Calculated properties

Formula & Symmetry & System & Theory & Remark & Result \\
\hline
amorphous InGaZnO4 (cooled at 270 K/ps) & - & O atom (bonded to 1 Ga and 3 Zn; 3.82 Å from the defect) at interstitial H (charge -1; as a hydroxyl; nearest metals In at 2.5 Å, In at 2.5 Å, In at 2.8 Å, Zn at 2.8 Å and In at 3.0 Å) & DFT (r2SCAN) & such values missed their lab check; a learned potential made the glass; metals trap two of the electrons, and in HSE06 such forms are almost never as stable as charge +1 & C_Q(¹⁷O) 1.90 MHz; EFG tensor asymmetry 0.74 \\
isolated neutral Ca–La diatomic system & - & lowest electronic state found, relative to the separate atoms & scalar-relativistic r2SCAN & not checked against measurements; r2SCAN's free La atom has a configuration that isn't the lowest in CCSD(T) & V(r = 1 Å) 176.9 eV; V(r = 1.1 Å) 117.9 eV; V(r = 1.2 Å) 80.00 eV; V(r = 1.3 Å) 55.07 eV; V(r = 1.4 Å) 38.53 eV; V(r = 1.5 Å) 27.08 eV \\
RuOF4* + Si(CH3)3* → RuOF3* + SiF(CH3)3* on Ru(0001) & - & - & r2SCAN+rVV10//rev-vdW-DF2 & this method puts whole depositions too far uphill & energy change of the surface reaction, each species adsorbed on its own -0.52 eV \\
vacant O site in amorphous In–Ga–Zn oxide (In:Ga:Zn = 1:1:4) & - & 156-atom sample no. 3 & HSE06 (relaxed in HSE06) + transition-state theory with r2SCAN prefactors & a learned potential made the glass; not checked against measurements; the highest saddle's energy is only estimated & log10(D [cm²/s]) (q = +2, T = 100 °C) -20.4; log10(D [cm²/s]) (q = +2, T = 200 °C) -16.4; log10(D [cm²/s]) (q = +2, T = 300 °C) -13.8; log10(D [cm²/s]) (q = +2, T = 400 °C) -12.0 \\
reaction Ru(tmm)(CO)* → Ru(tmm)* + CO* on Ru/Si-terminated CsCl-type RuSi(110) & - & tmm: trimethylenemethane & rev-vdW-DF2 & this method missed its lab check & activation barrier relative to the adsorbed reactant 0.53 eV \\
Mo(110) slab with a p(2×1) array of O adatoms in threefold-coordinated hollows (½ monolayer) & - & C atom (in CH3AlCl; bonded to 3 H and Al) of reacted AlMe2Cl (split into CH3AlCl (on Mo and O) and CH3 (on Mo)), coverage 0.89 per nm² & r2SCAN on r2SCAN+rVV10 geometries & other products may be lower & Bader charge on C in the ground state -0.73 e \\
HfO2(-111) (monoclinic, clean surface) & - & Si atom (in Cl3Si; bonded to 3 Cl, and to O of the surface) of reacted SiCl4 (split into Cl3Si (on Hf and O) and Cl (on Hf)), coverage 0.76 per nm² & r2SCAN+rVV10 & other products may be lower & Si-Cl bond length (min) 2.01 Å; max. Si-Cl bond distance 2.08 Å; bond length between adsorbate Si and surface O 1.59 Å; z − z(top heavy atom of the adsorbate-free surface) 1.6 Å \\
single Co adatom on clean InP(110) & - & including any reaction with the surface & DFT (PBEsol) & the same calculation in r2SCAN+rVV10 missed its lab check; an atom lies within the surface; it reacts with the surface, and a lower structure may well be missing & energy gain on adsorption of an isolated atom, E(slab) + E(free atom) − E(adatom/slab) 3.93 eV \\
gas-phase abstraction Rh(C2H4)2(acac) + H → Rh(CH3C(O)CHC(CH2)O)(C2H4)2 + H2 & - & acac: acetylacetonate & transition-state theory with Eckart tunneling on ωB97M-V//ωB97X-D3(BJ) & not checked against measurements & base-10 logarithm of the high-pressure-limit probability of reaction per collision at 100 °C -5.9; base-10 logarithm of the high-pressure-limit probability of reaction per collision at 200 °C -5.1; base-10 logarithm of the high-pressure-limit probability of reaction per collision at 300 °C -4.6; base-10 logarithm of the high-pressure-limit probability of reaction per collision at 400 °C -4.2 \\
Ge-I & - & Er on Ge's site, with chemical potentials relative to the elements of 0 eV for Er and 0 eV for Ge & r2SCAN with HSE06 band edges & an unsure finite-size correction; not converged with the cell's size; the guest's 4f shell is frozen; not checked against measurements & formation energy E_f of the defect with charge +1 for a Fermi level at the top of the valence band 1.56 eV \\
silicon & - & nearest-neighbor O_{i}–S_{Si} pair, charge +1, spin 1/2, about C1 symmetry, nucleus: S with 3 Si at 2.26 to 2.36 Å, part of the defect, 2.93 Å from the atom with the most spin & DD-PBE0 on HSE06 geometries & - & quadrupole coupling constant (QCC) eQV_zz/h for sulfur-33 14.1 MHz; atomic spin population (Voronoi partitioning) 0.056 electrons \\
surface reaction CHCCHC_ads → CCHCC_ads + H_ads on single-crystal Ir(211) & - & - & RPBE//rev-vdW-DF2 & - & activation barrier relative to the adsorbed reactant 1.13 eV \\
gaseous Mo(C4H6)(CO)2 & - & name: (butadiene)dicarbonylmolybdenum & ωB97M-V without VV10//ωB97X-D3(BJ) & not checked against measurements & static isotropic electronic polarizability α_iso 18.1 Å^3 \\
PO* dissociation to O* and P* on the Al/Co-terminated CoAl(110) surface & - & - & r2SCAN+rVV10//rev-vdW-DF2 & the same calculation in rev-vdW-DF2 missed its lab check; the slab's lower magnetic state isn't used & activation barrier relative to the adsorbed reactant 0.26 eV \\
HfN & Fm-3m & randomly placed Al atoms on Hf sites, 5.8 per 100 lattice sites, or 12% of the Hf sites & LDA on PBEsol geometries & - & g(E_F), electronic density of states per atom at the Fermi level 0.28 states/(eV atom) \\
amorphous In-Ga-O with In:Ga = 1:2 & - & In atom (neighbours O at 2.12, 2.15, 2.16 and 2.26 Å; H at 1.77 Å; nearest metal Ga at 2.99 Å; 1.77 Å from the defect) at interstitial H (charge -1; as H on metal; nearest metals In at 1.8 Å, Ga at 1.9 Å, Ga at 3.2 Å, In at 3.3 Å and Ga at 3.7 Å) & LAK ΔSCF on r2SCAN geometries & not checked against measurements; a learned potential made the glass; usually not the lowest form at this charge; without the cell's charged background, about 0.2 eV higher per unit of positive charge & ΔBE(In 3d) relative to the In mean in the defect-free film -0.40 eV \\
aqueous-phase reaction between HF2⁻ and SiH2(OH)–OSiH3 (hydrogen silsesquioxane cluster model) that breaks the Si–O bond & - & 3 further explicit waters, etchant at 1 mol/L, associative path & ωB97M-V/SMD//B3LYP-D4 & this method missed its lab check & ΔG of the reactant complex vs. separated reactants (25 °C) 21.1 kJ mol⁻¹; activation free energy from the separated reactants to the first transition state (Si–F bond formation) at 25 °C 41.4 kJ mol⁻¹; G(adduct intermediate) − G(separated reactants) at 25 °C 27.9 kJ mol⁻¹; relative free energy of the product complex (PC) at 25 °C, with the sum of the isolated reactants set to zero 2.2 kJ mol⁻¹ \\
a Si dangling bond (backed by three O) near the interface of SiO2 on Si0.75Ge0.25(001) strained to Si & - & 3.6 Å into the amorphous SiO2 from interface 2, total charge 0, reaction: Si• + H2 → Si-H + H & RPBE & one path at one site in one model; the products have a lower arrangement; the same calculation in HSE06 missed its lab check & energy of the final state with respect to the neutral dangling bond plus free H2 0.65 eV \\
4H-silicon carbide & - & nearest-neighbor F_{i}–B_{C} pair, 4H polytype, charge +1, spin 1/2, on the quasi-cubic site of C, about Cs symmetry, nucleus: Si with 3 C at 1.84 to 1.87 Å and 1 B at 2.08 Å, 2.08 Å from the atom with the most spin & r2SCAN on HSE06 geometries & - & atomic spin population (Voronoi partitioning) 0.136 electrons \\
CH3C* + O* → CH2C* + OH* on Ni(111) & - & - & r2SCAN+rVV10//rev-vdW-DF2 & not checked against measurements & energy change of the surface reaction, each species adsorbed on its own 0.17 eV \\
B interstitial at the coincidence interface between tetragonal MoSi2(110) and Ta-terminated TaN(0001) (WC structure) & - & one solute atom per 0.71 nm², matched at 4:9 surface cells, rotated by 0.1°, TaN strained by 2.8% and 2.5% & DFT (PBEsol) & the same calculation in r2SCAN missed its lab check; an idealized interface, with no sites tried inside the TaN; the conductor would break within itself first & Rice-Wang strengthening energy per solute atom (positive = strengthening, negative = embrittling), solute remaining on the MoSi2 surface 0.45 eV \\
second transition state in the aqueous cleavage of the Si-O bond of Si(OH)F2-OSi(OH)3 (a cluster model of SiO2) by HF2⁻ with NH4⁺ & - & 3 further explicit waters, etchant at 1 mol/L, its parts already together, associative path; at this point: Si-F forms and H transfer & ωB97M-V/SMD//B3LYP-D4 & - & Wiberg bond index of the Si–O bond to the leaving group 0.60; intrinsic atomic orbital (IAO) charge on the Si center 1.97 e; IAO atomic charge on the departing O atom -1.04 e; Si-F Wiberg bond order (forming bond) 0.17 \\
β-Si3N4(0001) with NH2 and NH coverages of 6.0 and 6.0 nm⁻² & - & band of the Si-N stretch of NH2 bonded to Si (mixed with the motion of the slab's own bonds; 2 modes per cell) at the reacting site before the step N-MoF5* + NH3 → N-MoF4(NH2)* + HF (earlier: MoF6 binds at N-H and loses F as HF; one surface proton had also moved), 1.5 nm² cell & DFT (PBEsol) & not checked against measurements & I_IR per cell (E ⊥ surface) 14 km/mol \\
gas-phase dissociation GeF4(thf) → GeF4 + THF & - & thf: tetrahydrofuran & ωB97M-V//ωB97X-D3(BJ) & not checked against measurements & bond strength (BDE, 0 K) 0.63 eV \\
amorphous Ga-Zn-O with Ga:Zn = 2:1 & - & Zn atom (neighbours O at 1.97, 2.09, 2.12, 2.16 and 2.21 Å; nearest metal Zn at 2.82 Å; 2.71 Å from the defect) at an O vacancy holding two H (charge +1; as two H on metals; the missing O was bonded to 2 Ga and 2 Zn; nearest metals Ga at 2.2 Å, Zn at 2.4 Å, Ga at 2.4 Å, Zn at 2.6 Å and Ga at 3.6 Å) & HSE06 on r2SCAN geometries & a learned potential made the glass; the isotropic part lacks core polarization; this form is never the stable one in HSE06 & isotropic part of the ⁶⁷Zn hyperfine interaction -8.2 MHz; smallest-magnitude ⁶⁷Zn A-tensor principal component -8.0 MHz; intermediate-magnitude ⁶⁷Zn A-tensor principal component -8.3 MHz; principal ⁶⁷Zn hyperfine coupling constant of largest magnitude -8.3 MHz \\
F_O in amorphous In-Zn oxide (In:Zn = 5:1) & - & charge +1, as a fluoride ion, with F bonded to In at 2.18 Å, In at 2.27 Å, In at 2.28 Å & DFT (r2SCAN) & a learned potential made the glass & highest harmonic vibrational frequency of the defect atoms (host fixed) 369 1/cm; Bader charge on that F atom -0.81 e \\
pristine TiN(100) against an amorphous SiO2 surface carrying 4.1 OH groups per nm² & - & initial uptake of RuO4 after the inhibitor pyrrole (100 Pa; a layer with a one-molecule gap in each cell wherever it stays), precursor at 10 Pa & transition-state theory on r2SCAN+rVV10 (no better than guessing on published processes) & this method missed its lab check on sticking probabilities; first steps on ideal surfaces, not a film's selectivity; one patch of a glass that a learned potential made; the limits are for a further step that takes 1 s or no time; the slab has a lower form; this approach missed its lab check on selectivity; uptake on SiO2 is rough; uptake on TiN(100) may be too high & lower bound on log₁₀(r_TiN(100)/r_SiO2) at 150 °C 11.3; lower bound on log₁₀(r_TiN(100)/r_SiO2) at 250 °C 10.0; lower bound on log₁₀(r_TiN(100)/r_SiO2) at 350 °C 9.1; log10 of the TiN(100)/SiO2 uptake rate ratio, upper limit, at 150 °C 23.4; log10 of the TiN(100)/SiO2 uptake rate ratio, upper limit, at 250 °C 22.0; log10 of the TiN(100)/SiO2 uptake rate ratio, upper limit, at 350 °C 21.1 \\
an isolated pair of neutral Na and Ni atoms & - & lowest electronic state found, relative to the separate atoms & scalar-relativistic MP2 & not checked against measurements & V(r = 1.1 Å) 28.66 eV; V(r = 1.2 Å) 17.69 eV; V(r = 1.3 Å) 11.10 eV; V(r = 1.4 Å) 7.060 eV; V(r = 1.5 Å) 4.495 eV; V(r = 1.6 Å) 2.790 eV \\
dissociative attachment of a free electron to an isolated AuI molecule producing Au and I⁻ & - & - & ωB97M-V//ωB97X-D3(BJ) & not checked against measurements & thermochemical threshold at 0 K -0.68 eV \\
Mn at the Mo/TaN coincidence phase boundary, (110) plane of Mo against the Ta-terminated (0001) plane of WC-type TaN & - & one solute atom per 1.05 nm², matched at 15:14 surface cells, rotated by 0.4°, TaN strained by 1.4% and -0.7% & DFT (PBEsol) & not checked against measurements; an idealized interface, with no sites tried inside the TaN & E_seg,min (from a bulk Mo substitutional site, negative if bound) -0.15 eV \\
boron nitride & F-43m & point defect Cr_{B}, in its lowest form at each charge & DFT (r2SCAN) & not checked against measurements & relaxation volume in charge state -1 with the Fermi level at the valence band maximum 11.8 Å^3; defect relaxation volume in charge state -1 at E_F = E_CBM 11.3 Å^3; minimum dE_f/dε over defect orientations for biaxial tensile strain in the (001) plane, q = -1, E_F at the VBM -510 meV/%; (dE_f/dε_∥)_max over orientations, (001) biaxial strain, tension positive, q = -1, E_F = E_VBM -425 meV/%; dE_f/dε for uniaxial stress ∥ [110] (ε > 0 in tension, q = -1, E_F = E_VBM, min. over orientations) -257 meV/%; max ∂E_form/∂ε for [110] uniaxial stress, tension positive, maximum taken over orientations, charge state q = -1, ε_F = VBM -214 meV/% \\
gaseous WOI2 & - & - & ωB97M(2)//PBE0-D3(BJ) & - & energy of the broken-symmetry singlet relative to the triplet 15.8 kJ/mol \\